Simulation summary

According to r²SCAN+rVV10, the etch step XeF2(g) → 2 F (each on 1 Ta) + Xe (on 1 Ta) (XeF2 breaking its Xe-F bond) on bare TaC(100) (1.29 nm² cell) (remark: not checked against measurements) has a reaction energy (from the separated reactants to the product) of -8.07 eV.

According to r²SCAN+rVV10, an O vacancy near the interface of SiO2 on Ge(001) (0.5 Å into the amorphous SiO2 from interface 1, total charge 0, reaction: Si-Ge + H2O → Si-OH + H-Ge) (remark: one path at one site in one model; may include a change elsewhere in the stack; more than one step, with one saddle converged; not checked against measurements) has an energy of the transition state relative to the neutral site alone and H2O in the gas of 0.43 eV.